DFT results

Zn$_{2}$HgCdTe$_{4}$ (Cm), +1% uniaxial deformation along [010] by PET-MAD-S 1.6 (machine-learned potential) => V/N 31.9 Å³/atom